Simulation summary

With HSE06, we obtain for O/Al(1 ML)/V(110) (ε = -0.6%) an O adsorption energy at 1/4 ML coverage of -4.17 eV, a differential adsorption energy of oxygen on going from 1/4 to 1/2 monolayer of -4.11 eV, a differential O chemisorption energy (1/2 → 1 ML) of -4.50 eV and a ΔWF at 1/4 ML coverage of 0.31 eV. Calculations on the arsenic dopant replacing silicon at site 1 of plane 1, next to 3 Ti, 2 Ge and 1 Si atoms, at the interface between Si₀.₅Ge₀.₅ and amorphous Ti₀.₆₂(Si,Ge)0.38 (sample 3) with a tunnelling model on HSE06 with spin–orbit coupling yield a log10 of the specific contact resistivity in Ω·cm² of -8.83.